Calculated properties

crystal  symmetry  functional  result
scandium indium nitride Sc$_{2}$InN  P6$_{3}$/mmc  PBEsol  mean density of states in a window of roughly ±0.2 eV centred on E$_{F}$ 0.542 states/eV per atom; Voigt–Reuss–Hill shear modulus 74.28 GPa; VRH-averaged elastic modulus E 181.5 GPa; single-crystal elastic constant C11 220.2 GPa; single-crystal elastic constant C12 62.95 GPa; single-crystal elastic constant C13 49.24 GPa
CdSnSe2  P4/mmm  LDA  computed E$_{gap}$ 0.0 eV
LaLuO3  Pmn21  MVS  effective mass of electrons 0.70 m₀
Sn2ClF5  I4mm  HSE06  lowest zone-center optical phonon frequency (negative if imaginary) -37.71 cm⁻¹